Crystal; Symmetry; Case; Functional; Remark; Result
BeCd3S4; P-43m; +0.5% biaxial strain in the (001) plane; BLYP+D3(BJ); -; "energy relative to the unstrained cell 0.223 meV/atom; mean in-plane stress, positive in tension 0.326 GPa"
Cu₃Sn; P6₃/mmc; +3% isotropic strain within the (112̄0) plane; BEEF-vdW; without LO-TO splitting; top optical phonon 191 cm-1
SrCaTi₂O₆; Imm2; -; mBEEF; doubtful: the cell and its end members may not have kept one structure; energy of mixing from CaTiO3 and SrTiO3 in the Imma structure 8.030 meV/atom
LiO₂Cl; Cmcm; -; AK13; -; mean electron mass 1.96 m_e
magnesium silver antimonide; P6₃mc; -; PET-OMAD-S (machine-learned potential); -; lowest optical phonon at the zone centre (negative if imaginary) 46.81 cm⁻¹
chalcopyrite zinc silicon nitride; -; at p = 1.5 GPa; HSE06; -; calculated smallest direct gap 4.782 eV
Ca2HgNSb; P4/mmm; -; HSE12; -; bulk modulus 67 GPa
Ba2AlNbO6; P4/mmm; -; PBEsol; -; elastic Debye temperature 587.2 K